crystal & symmetry & system & functional & remark & CBM depth below vacuum [eV] & experiment \\
\hline
berndtite (SnS$_{2}$) & P$\bar{3}$m1 & freestanding sheet, 2 layers & r2SCAN+D3(BJ) & - & 5.21 & SnS2 (P-3m1): electron affinity 4.16 eV (single crystal, 300 K, slight surface contamination, possible band bending, XPS and IPES) \\
GaBAs$_{2}$(11$\bar{2}$0) & R3m & 11.2 Å film & DFT (PBE) & - & 4.38 & - \\
CdZn$_{2}$Te$_{3}$(11$\bar{2}$0) & P3m1 & 6.7 Å film & DFT (PBEsol) & - & 3.65 & - \\
GaAlAs$_{2}$(11$\bar{2}$0) & P3m1 & 6.1 Å film & DFT (PBEsol) & - & 4.42 & - \\
MgHgSe$_{2}$(11$\bar{2}$0) & P3m1 & 6.4 Å film & HSE06@PBE & - & 3.71 & - \\
zinc-blende SiGe(110) & - & 9.9 Å film, hydrogen-capped & DFT-LDA & - & 3.26 & - \\
AlSb(110) & - & 10.9 Å film & HSE06@PBE & - & 4.01 & electron affinity 3.6 eV (single crystal, (110) face, 300 K) \\
ZnO(10$\bar{1}$0) & - & 5.6 Å film & HSE06@PBE & - & 4.38 & electron affinity 4.6 eV (single crystal, (10-10) face, sputtered and annealed, extrapolated to time zero after annealing, ARUPS) \\
MgZn$_{3}$O$_{4}$(11$\bar{2}$0) & P3m1 & 4.9 Å film & r2SCAN+rVV10 & - & 3.66 & - \\
PbSnS2 & P21/m & sheet, 2 layers & HSE06 hybrid DFT & - & 2.51 & - \\
SnSi$_{3}$C$_{4}$(11$\bar{2}$0) & P3m1 & 8.1 Å film & HSE06 hybrid DFT & - & 4.46 & - \\
Li$_{2}$TaNbO$_{6}$(11$\bar{2}$0) & R$\bar{3}$ & 5.2 Å film & vdW-DF-C09 & - & 3.48 & - \\
KCu$_{3}$S$_{2}$(100) & C2/m & 19.8 Å film & BLYP & - & 2.46 & - \\
SiO$_{2}$(110) & I$\bar{4}$ & 6.3 Å film & DFT (PBE) & - & 4.71 & SiO2 (amorphous): electron affinity 0.9 eV (300 K, approximate) \\
GeBrI & P3m1 & freestanding sheet, 1 layer & rev-vdW-DF2 & doubtful & 3.85 & - \\
zinc-blende CdTe & F-43m & (110) surface, 7.0 Å film & LAK & - & 3.63 & CdTe (F-43m): electron affinity 4.28 eV (p-type) \\
Mg$_{5}$ZnO$_{6}$(100) & C2/m & 19.0 Å film & PBE0@PBE & - & 1.16 & - \\
In$_{3}$Ga$_{2}$As$_{3}$Sb$_{2}$(11$\bar{2}$0) & R3m & 8.6 Å film & DFT (PBEsol) & - & 3.96 & - \\
TaWS4 & Cm & sheet, 1 layer & PBE+D3(BJ) & - & 5.60 & - \\
Hf2N2O & C2/c & (001) surface, 4.8 Å film & r2SCAN meta-GGA & - & 1.89 & - \\
Pt$_{4}$S$_{3}$Se$_{4}$Te & Pm & freestanding sheet, 1 layer & PBE+D3(BJ) & doubtful & 4.39 & - \\
1T-HfSe2 & P-3m1 & sheet, 4 layers & DFT-LDA & - & 5.35 & - \\
GdAgS$_{2}$(11$\bar{2}$0) & R3m & 6.6 Å film & DFT (PBE) & - & 3.82 & - \\
TiSn4S10 & C2/m & sheet, 2 layers & PBE+D3(BJ) & - & 5.82 & - \\
tetragonal ZrO$_{2}$(100) & - & 5.4 Å film & PBE0@PBE & - & 1.26 & ZrO2 (phase not stated): electron affinity 2.07 eV \\
NaSi2N3 & Cmc21 & (110) surface, 14.3 Å film & DFT (PBEsol) & - & 1.29 & - \\
ZrSnS$_{4}$ & C2/m & freestanding sheet, 1 layer & DFT-LDA & - & 6.60 & - \\
zinc-blende GaN & F-43m & (110) surface, 6.4 Å film & HSE06@PBE & - & 3.87 & GaN (wurtzite, P63mc): electron affinity 4.2 eV \\
InP & - & (110)-oriented film, about 8 Å thick, with As for the outermost P & DFT (PBE) & - & 3.63 & - \\
MoSeTe & Pmn21 & sheet, 1 layer & HSEsol & doubtful & 4.95 & - \\
α-Al2O3 & R-3c & (10-11) surface, 6.0 Å film & HSE06@PBE & - & 2.77 & Al2O3 (amorphous): electron affinity 3 eV \\
GeSiO$_{4}$(100) & P$\bar{4}$2$_{1}$m & 6.5 Å film & HSE06@PBE & - & 5.18 & - \\